Calculations on PdFe2Cu2Ni2 (P-1) with r²SCAN yield a DOS within ~0.4 eV of E_F of 0.642 states/eV per atom, a degree of spin polarisation around E_F of -56.28 %, a highest spin magnetic moment among all atomic sites of 3.162 μB and an alloy formation enthalpy from the P1̄ parent compounds PdCu₄Ni₂ and PdFe₄Ni₂ of 6.732 meV atom⁻¹. With PBEsol, we obtain for Rh₂Cu₅NiPd₄ (I4mm, no. 107) a DOS within ~0.4 eV of E_F of 1.081 states/eV per atom, a degree of spin polarisation around E_F of -6.76 %, a highest spin magnetic moment among all atomic sites of 0.631 μB and an alloy formation enthalpy from the P4/mmm parent compounds RhNi₃Pd₂ and RhCu₃Pd₂ of -9.199 meV atom⁻¹. With r²SCAN, we obtain for a neutral carbon-site vacancy (v_C) in V₂W₃CN₄ (P3m1, no. 156) (40-atom cell) (remark: doubtful: the average over energy may be far from the value at the Fermi level itself, and can even change the other way) a DOS within ~0.4 eV of E_F of 0.444 states/eV per atom. Calculations on zinc replacing indium (Zn_In) in Ba₅Pt₂In (Fmmm, no. 69) (1 in 4) with r²SCAN yield a DOS within ~0.4 eV of E_F of 0.735 states/eV per atom.